Computed values

cubic PbS(110)/tetragonal CsAuCl₃(100) junction, lattice match 2
functional: r²SCAN+rVV10 with HSE06 band edges
valence-band offset (PbS minus CsAuCl₃): 0.916 eV
conduction-band offset (PbS minus CsAuCl₃): 0.520 eV

Fm-3m PtSn2(110) on P42/nmc HfO2(100)
functional: r²SCAN+rVV10
shortest nearest-neighbour distance across the interface: 2.24 Å
dipole-induced potential shift at the interface: 0.836 eV